DFT results

Mo₂SnS₅Se (Cm, No. 8), (001) biaxial strain, ε = -3%
functional: rVV10
volume per atom: 20.5 Å³/atom

AlZn₃Ni₄ (I4/mmm, No. 139), under an applied pressure of 5 GPa
functional: SevenNet-0 (machine-learned potential)
volume per atom: 11.7 Å³/atom

MoCu₂Br₆ (R-3, No. 148)
functional: HSE06 hybrid DFT
net magnetic moment μ: 0.22 Bohr magnetons per atom

MnMgSi (P4/nmm, No. 129)
functional: DFT (PBEsol)
net magnetic moment μ: 0.54 Bohr magnetons per atom

Al₆P₃As₂Sb (P3m1, No. 156), constrained to the Ga₆P₃As₂Sb lattice
functional: SCAN0
calculated bandgap energy: 1.82 eV

Ru₂Si (Fm-3m, No. 225)
functional: r2SCAN meta-GGA
heat of formation: -0.14 eV/atom

ordered Mg₁.₅Zn₀.₅SiO₄ (R-3m, No. 166)
functional: r²SCAN+D3(BJ)
remark: doubtful: it includes the strain energy of another functional's geometry
heat of formation: -2.87 eV/atom

Al₃AsSb₂ (I-4m2, No. 119), uniaxial [001] strain of -1.5%
functional: r²SCAN+rVV10
ΔE vs. the undeformed cell: 1.192 meV per atom
uniaxial stress (+ tensile, − compressive): -0.921 GPa

zinc-blende AlN
functional: evGW0@r²SCAN
calculated bandgap energy: 5.16 eV
measured: band gap 5.34 eV (zinc blende, indirect)

ordered ZnSe₀.₄Te₀.₆ (I-4m2, No. 119)
functional: DFT (PBEsol)
calculated lowest direct band-gap energy E_dir: 1.037 eV

TiCdAg₂S₂Te₂ (Fmm2, No. 42)
functional: r2SCAN meta-GGA
a: 8.347 Å
b lattice parameter: 8.751 Å
unit-cell edge length c: 12.03 Å
volumetric mass density: 5.255 g/cm³
mean nearest-neighbour distance: 2.473 Å

W2Ta3 (C2/m)
functional: r2SCAN meta-GGA
volumetric mass density: 17.76 g/cm³
mean nearest-neighbour distance: 2.773 Å
a: 13.36 Å
b lattice parameter: 4.544 Å
unit-cell edge length c: 2.837 Å
conventional unit cell angle β: 98.64 deg